Simulation summary

Crystal, Space group, Case, Method, Remark, Surface energy γ [J m-2]
Ru2IrSi3, "P4/mmm, #123", "(101)-oriented surface, film thickness 5.6 Å", r2SCAN, -, 1.86
TiIrZn2, "F-43m, #216", "(110)-oriented surface, film thickness 10.8 Å", HISS+SOC, doubtful: it includes the strain energy of another functional's geometry, 1.75
HfNbN2, "Pbcm, #57", "(010)-oriented surface, film thickness 10.5 Å", PBEsol, -, 2.32
KLiTlSb, "R3m, #160", "(11-20)-oriented surface, film thickness 9.4 Å", HSE06, -, 0.33